{"formula": "sinoite (Si2N2O)", "case": "defect pair of antisite N on the O sublattice and antisite O on the N sublattice, minimum-energy configuration at every charge state", "xc": "r2SCAN", "remark": "not checked against measurements", "defect relaxation volume for q = 0 [Å^3]": -0.4, "slope of the defect formation energy versus biaxial strain in the (001) plane (tensile positive) for charge state 0 [meV/%]": -41, "formation energy change per unit tensile strain under [100] uniaxial stress, defect charge 0 [meV/%]": -63}
{"formula": "In-Ga-Zn oxide (amorphous, 4:1:1 metal atomic ratio)", "case": "O atom (bonded to 2 In and 1 Ga; 2.92 Å from the defect) at an O vacancy with one H 4.1 Å away (charge -1; as H on metal; the missing O was bonded to 3 In and 1 Ga; the metals nearest to the vacant site are In at 1.6 Å, In at 1.7 Å, In at 2.5 Å, In at 3.3 Å and In at 3.4 Å)", "xc": "LAK on r²SCAN geometries", "remark": "such values missed their lab check; a learned potential made the glass; it may ionize in a larger cell; metals trap two of the electrons, and in HSE06 such forms are almost never as stable as charge +1", "oxygen-17 quadrupolar coupling C_Q [MHz]": 4.21}
{"formula": "B-O bond-breaking reaction of water with the borosilicate glass model B(OH)F-OSi(OH)3 in aqueous solution (aided by H3PO4)", "case": "extra explicit waters: 3, etchant: 1 M, mechanism: associative", "xc": "LC-ωPBE-D3(BJ)/SMD//B3LYP-D4", "remark": "this method missed its lab check; no saddle was found, so a constrained structure stands in for it", "Gibbs free energy of the fourth transition state (B-O bond cleavage) relative to the separated reactants at 25 °C [kJ mol⁻¹]": 39.8}
{"formula": "hydroxylated monoclinic ZrO2(-111), with 4.5 bridging OH per nm²", "case": "surface O atom (bonded to H and Zr, and to C of the adsorbate; 0.8 Å above the adsorbate-free surface's top heavy atom) beside intact adsorbed MeCHO, coverage 0.75 per nm²", "xc": "r²SCAN+rVV10", "remark": "a bond of the surface opens", "r(O-H) [Å]": 0.97, "r(O-Zr) [Å]": 2.32, "interatomic distance of the O-C bond (substrate to adsorbate) [Å]": 1.49}
{"formula": "tantalum nitride Ta2N", "sg": "#164", "case": "unsupported (10-10) film with a thickness of 1.78 nm, made, 20 atomic planes thick, tantalum outermost on each side, initially 0.89 Å from the tantalum plane beneath", "xc": "RPBE on rescaled r²SCAN geometries", "remark": "this method missed its lab check on elements' work functions", "electron work function [eV]": 4.10}
{"formula": "perovskite BaTiO3 with 1 Ti replaced by Zn and 2 Ba by La in a supercell of 8 formula units", "case": "most stable configuration found, cell and ions fully relaxed, Cm symmetry", "xc": "r²SCAN+rVV10", "remark": "not checked against measurements", "fractional contribution of oxygen to the valence band edge": 0.77, "fractional contribution of zinc to the valence band edge": 0.17, "fractional contribution of titanium to the valence band edge": 0.05, "normalised weight w_Ti at the conduction band edge": 0.91, "normalised weight w_O at the conduction band edge": 0.07}
{"formula": "H-transfer step from adsorbed CHCOH to the Rh(100) surface, CHCOH* → CHCO* + H*", "xc": "r²SCAN+rVV10//rev-vdW-DF2", "remark": "the same calculation in rev-vdW-DF2 missed its lab check", "activation barrier relative to the adsorbed reactant [eV]": 1.12, "saddle-point energy with respect to the gaseous reactant [eV]": -3.24}
{"formula": "beta-Si3N4", "case": "Ir replacing Si, charge -1, spin 1, about Cs symmetry, nucleus: Ir with 5 N at 1.94 to 2.51 Å, part of the defect and with the most spin", "xc": "HSE06", "remark": "transition-metal guests' couplings missed their lab check; the ground state is unsure; much of the isotropic part may be the PAW potential's error; the PAW potential made test molecules' isotropic parts too large; the orbital term is left out, and may be large; the isotropic part lacks core polarization; in a test radical the isotropic part was over 25% off the all-electron value", "isotropic ¹⁹³Ir hyperfine coupling a [MHz]": -63.8}
{"formula": "bare Mo(110) surface", "case": "surface Mo atom (bonded to 10 Mo, and to N and Si of the adsorbate; 0.1 Å above the adsorbate-free surface's top heavy atom; one of 2 alike) beside intact adsorbed SiH2(NEt2)2, surface concentration Γ = 0.65 nm⁻²", "xc": "r²SCAN ΔSCF on r²SCAN+rVV10 geometries", "remark": "its lab check passed, but had no case like this; at best metastable, as a reacted form is lower", "Mo 3d5/2 binding energy (referenced to the Fermi level, calibrated to one measured line) [eV]": 227.84, "Mo 3d5/2 CLS relative to the substrate component [eV]": -0.05, "Mo 3d5/2 initial-state shift vs. the substrate line [eV]": 0.11, "final-state (screening) contribution to the Mo 3d5/2 binding energy shift from the substrate line [eV]": -0.16}
{"formula": "single-silanol-terminated (101) surface of α-cristobalite SiO2 with a hydroxyl density of 4.9 nm⁻²", "case": "etch step (*O)3SiF + HF(g) + H2O(g) → (*O)2SiF2 + *OH + H2O(g) (HF breaking the Si-O back bond, with H2O as the proton's relay; biaxially strained by -2%), 1.57 nm² supercell", "xc": "rev-vdW-DF2//r²SCAN+rVV10", "remark": "not checked against measurements", "simultaneous adsorption energy of both reactant molecules (below zero when bound) [eV]": -1.26, "energy of reaction for infinitely separated reactants and products [eV]": 0.31, "reaction energy from separated reactants to separated products at the most favorable site found [eV]": -0.39, "adsorbed product complex energy with respect to the isolated reactants [eV]": -0.35}
{"formula": "Ge dangling bond with two Ge and one Si back-bond near the SiO2/Si0.25Ge0.75(001) interface, the Si0.25Ge0.75 relaxed", "case": "0.5 Å into the Si0.25Ge0.75 from interface 2, total charge 0, reaction: Ge• + HCl → Ge-Cl + H", "xc": "r²SCAN + harmonic transition-state theory", "remark": "one path at one site in one model; the released atom ends up bonded, not free; more than one step, with one saddle converged; only H's modes are counted; no tunnelling; not checked against measurements", "kr,H/kr,D at 125 °C": 2.4, "kr,H/kr,D at 400 °C": 1.8}
{"formula": "α-Al2O3", "case": "Ru interstitial, charge -1, spin 1/2, about C1 symmetry, nucleus: Ru with 4 O at 2.01 to 2.52 Å and 3 Al at 2.19 to 2.28 Å, part of the defect and with the most spin", "xc": "DD-PBE0 on HSE06 geometries", "remark": "not checked against measurements; this charge is never the stable one", "CQ(¹⁰¹Ru) [MHz]": -175}
{"formula": "hydroxylated (-111) face of monoclinic-phase HfO2 bearing 2.3 terminal and 2.3 bridging OH groups per square nanometer", "case": "N atom (in C16H41HfN4; bonded to H, 2 C and Hf) of reacted Hf(NEt2)4 (turned into C16H41HfN4 (with H from the slab, on O)), surface concentration Γ = 0.57 nm⁻²", "xc": "PBEsol ΔSCF on r²SCAN+rVV10 geometries", "remark": "not checked against measurements; other products may be lower", "core-level N 1s binding-energy shift relative to N bonded to 2 C and Hf in gaseous Hf(NEt2)4 [eV]": 1.62}
{"formula": "Co/Ta(110) (single adatom, 3% biaxial compression)", "xc": "PBEsol", "remark": "the same calculation in r2SCAN+rVV10 missed its lab check on metal adatoms; functionals disagree on its spin", "atomic adsorption energy with respect to the isolated atom (negative means binding) [eV]": -5.562}
{"formula": "Mo-Al compound Mo3Al", "sg": "#223", "case": "migration of the P interstitial", "xc": "RPBE on rescaled r²SCAN geometries", "remark": "not checked against measurements", "activation barrier for 3D migration neglecting zero-point vibrational energy [eV]": 0.22, "migration energy Em for three-dimensional diffusion including r2SCAN ZPE [eV]": 0.20}
{"formula": "Mn diffusion along the (10-12)[1-210] symmetric tilt grain boundary in hcp Ru", "xc": "PBEsol", "remark": "the same calculation in r2SCAN missed its lab check", "activation energy for diffusion along [1-210] (including any defect formation energy) [eV]": 3.82, "activation energy for diffusion along [10-1-1] (including any defect formation energy) [eV]": 4.62}
{"formula": "Ti2CN", "sg": "#141", "case": "Cd diffusion by exchange with a vacancy, ordered compound, not a random alloy, X_Ti–V_Ti pair (X = migrating atom)", "xc": "r2SCAN", "net atomic charge of Cd from Bader analysis, lowest-energy state [e]": 0.97, "magnetic moment of Cd in the lowest-energy state [Bohr magnetons]": 0, "defect-induced volume change upon relaxation, lowest-energy state [Å^3]": 5.6, "minimum Cd-C distance in the ground state [Å]": 2.18, "minimum Cd-N distance in the ground state [Å]": 2.22}
{"formula": "MgO(100) surface without adsorbates", "case": "one impact of a neutral 35 eV Ar atom, incident normally, aim point 0.1 Å from the uppermost atom, O, path passing top-level O at 0.09 Å and Mg 2.1 Å below the top at 0.10 Å, slab at 0 K, depth is distance below the host's highest atom, negative above it", "xc": "r²SCAN molecular dynamics", "remark": "the total energy wasn't well conserved; one trajectory, not a mean", "instantaneous slab kinetic energy (t = 48.2 fs) [eV]": 15.34, "instantaneous slab kinetic energy (t = 78.8 fs) [eV]": 12.31, "instantaneous slab kinetic energy (t = 99.1 fs) [eV]": 12.18, "instantaneous slab kinetic energy (t = 116.6 fs) [eV]": 14.58, "instantaneous slab kinetic energy (t = 142.9 fs) [eV]": 14.24, "instantaneous slab kinetic energy (t = 155.7 fs) [eV]": 10.75}
{"formula": "binding of C6H6NO6³⁻ to [Zn(H2O)6]²⁺ in water to give [Zn(C6H6NO6)(H2O)2]⁻ and 4 H2O", "case": "ligand, in any protonation state: nitrilotriacetate", "xc": "ωB97M-V/C-PCM//B3LYP-D4 with no outer waters", "remark": "the same calculation in ωB97M-V/SMD missed its lab check", "decadic logarithm of the complexation constant at 25 °C": 38.7}
{"formula": "C", "sg": "Fd-3m", "case": "S on C's site, charge +1, spin 1/2, about C3v symmetry, nucleus: C with 3 C at 1.52 to 1.54 Å and 1 S at 1.69 Å, 1.69 Å from the atom with the most spin, mean of 3 alike", "xc": "r²SCAN on HSE06 geometries", "Voronoi spin population of the atom [electrons]": 0.051}
{"formula": "the second transition state in the aqueous cleavage of the B-N bond of B(NH2)(OH)-NHB(NH2)2 (a cluster model of boron nitride) by H3PO4", "case": "3 further explicit waters, etchant at 1 mol/L, associative path; at this point: 2 H transfers", "xc": "ωB97M-V/SMD//B3LYP-D4", "Wiberg bond order (WBO) of the boron–nitrogen bond to the leaving group": 0.80, "intrinsic atomic orbital (IAO) charge on the B center [e]": 0.80, "intrinsic atomic orbital (IAO) charge of the departing nitrogen [e]": -0.83}
{"formula": "SiC", "sg": "#186", "case": "Cu substituting for Si at the 90° Si-core basal Shockley partial, 4H polytype, Burgers vector 1/3⟨1-100⟩, line along ⟨11-20⟩, glide plane (0001), core structure: glide set, with the single-period reconstruction, one defect per 12.3 Å of line", "xc": "dielectric-dependent r²SCAN hybrid on r²SCAN geometries", "remark": "the same calculation in r2SCAN missed its lab check in Si", "binding energy to the dislocation in charge state -1 (positive = attractive) [eV]": 2.86}
{"formula": "In-Ga-Zn oxide (amorphous, 5:1:3 metal atomic ratio)", "case": "In atom (bonded to 6 O; 3.87 Å from the defect) at interstitial H (charge -1; as H on metal; nearest metals In at 2.0 Å, In at 2.0 Å, Zn at 2.6 Å, Zn at 3.0 Å and Ga at 3.2 Å)", "xc": "r2SCAN", "remark": "such values missed their lab check, which had only other elements; a learned potential made the glass; usually not the lowest form at this charge", "QCC C_Q for In-115 [MHz]": 105, "asymmetry parameter η of the electric field gradient tensor": 0.18}
{"formula": "TiN(111), with a full layer of NH in the places of the next N", "case": "Cl atom (bonded to Ti of the surface; accepting an H bond from N; one of 2 alike) of reacted Cl2 (split into 2 × Cl (on Ti)), coverage 1.08 per nm²", "xc": "r²SCAN ΔSCF on r²SCAN+rVV10 geometries", "remark": "not checked against measurements; an idealized termination; other products may be lower", "Cl 2p3/2 XPS BE shift (ref. Cl bonded to Cl in Cl2 gas, adsorbate-free surface WF added) [eV]": -7.44, "initial-state component of the Cl 2p3/2 binding-energy shift with respect to Cl bonded to one other Cl in the free Cl2 molecule (vacuum-referenced by adding the adsorbate-free surface's work function) [eV]": -4.73, "screening contribution to the Cl 2p3/2 binding energy shift vs. Cl bonded to Cl in gaseous Cl2 (adsorbate-free surface work function added) [eV]": -2.71}